| compound | space group | case | theory | remark | result | experiment |
|---|---|---|---|---|---|---|
| B1 AgCl | - | uniaxially strained by -0.8% along [111] | RS-DDH | - | computed minimum direct band gap 5.011 eV | unstrained AgCl (Fm-3m): smallest direct gap 5.15 eV |
| Sn3TeSe8 | R-3m | - | hybrid DFT (HSE06) | doubtful | computed minimum direct band gap 1.187 eV | - |
| CaSnO3 | Cmcm | -2% uniaxial strain along [100] | hybrid DFT (HSE06) | - | computed minimum direct band gap 4.536 eV | - |
| Cs2Al2P2S | C2/m, no. 12 | +1% (001) biaxial strain | HSE12s+SOC | - | computed minimum direct band gap 2.817 eV; E_strain 1.411 meV atom⁻¹; average in-plane stress (σ_xx + σ_yy)/2 (tensile > 0) 0.796 GPa | - |